According to DFT (r2SCAN), an O atom (bonded to 1 In, 1 Ga and 1 Zn; 2.85 Å from the defect) at an O vacancy with one H 2.7 Å away (charge -1; as H on metal; the missing O was bonded to 2 In and 2 Zn; the metals nearest to the vacant site are In at 1.7 Å, Zn at 1.9 Å, In at 2.0 Å, Zn at 2.7 Å and Ga at 3.6 Å) in amorphous 5:1:6 indium-gallium-zinc oxide (remark: such values missed their lab check; a learned potential made the glass; it may ionize in a larger cell; metals trap two of the electrons, and in HSE06 such forms are almost never as stable as charge +1; the sign means little, as η is near 1) has a quadrupole coupling C_Q of ¹⁷O of 5.14 MHz and a field-gradient asymmetry η of 0.98.